Calculated properties

| crystal | symmetry | method | energy of mixing from WSi2 and WGe2 in the P6222 structure [meV/atom] |
|---|---|---|---|
| WSiGe | P3<sub>2</sub>12, No. 153 | optB88-vdW | 39.59 |